tetragonal NaS4SiSr4 in P-421m / r²SCAN / magnetic moment 0.0 μB per atom
monoclinic Mg12S11Te in P21/m / an optimally tuned hybrid with spin-orbit coupling / theoretical band gap 2.3 eV